Simulation summary

MACE-MPA-0 (machine-learned potential) run on HfScAu8Zn2 [P-1, triclinic], at 3 GPa finished: atomic volume = 17.6 Å^3/atom